Simulation summary

At the PBEsol+DMFT level, Ru4IrRhSi2 [P-4m2] shows a maximum PM-phase persistent d-shell moment of 0.335 μ_B, a largest instantaneous d-electron local moment of 1.586 μ_B and a mass enhancement m*/m of 1.309.